First-principles data

Al(100) [Fm-3m] on MgO(100) [Fm-3m] by r2SCAN+rVV10 (remark: this method failed a lab check: work of separation) -> work per unit area to separate the interface into two free surfaces 0.549 J/m²
BaPd(010) [Cmcm] on TaN(100) [Fm-3m], fit 2 by r2SCAN+rVV10 -> work per unit area to separate the interface into two free surfaces 0.917 J/m², shortest interfacial contact distance 2.75 Å, contact potential -0.957 eV
RbF(100) [Fm-3m] on ScF3(100) [Pm-3m] by r2SCAN+rVV10 -> work per unit area to separate the interface into two free surfaces 0.872 J/m², shortest interfacial contact distance 1.94 Å, interface dipole potential step ΔV -2.13 eV
interface between In(101) and YF3(001) by r2SCAN+rVV10 (remark: this method failed a lab check: a work of adhesion's change between two substrates) -> reversible work per unit area to separate the interface into two free surfaces 0.420 J/m², metal–substrate work of adhesion W_a (not exceeding 2σ_metal) 0.415 J/m², equilibrium wetting angle θ_eq 101 °
Pt(110) [Fm-3m] on Ca3WO6(010) [P2_1/c] by r2SCAN+rVV10 (remark: this method failed a lab check: work of separation) -> work per unit area to separate the interface into two free surfaces 1.73 J/m²
MgSe(100) [Fm-3m] on K2Se3(010) [Cmc2_1] by r2SCAN+rVV10 -> work per unit area to separate the interface into two free surfaces 0.492 J/m², shortest interfacial contact distance 2.87 Å, interface dipole potential step ΔV 1.78 eV
ZnSe(110) [F-43m] on Bi2S3(100) [Pnma] by r2SCAN+rVV10 -> work per unit area to separate the interface into two free surfaces 0.374 J/m², shortest interfacial contact distance 2.49 Å, interface dipole potential step ΔV 0.661 eV
NiAl(110) [Pm-3m] on FeNi3(110) [Pm-3m] by r2SCAN+rVV10 -> work per unit area to separate the interface into two free surfaces 3.76 J/m², shortest interfacial contact distance 2.31 Å, contact potential 0.489 eV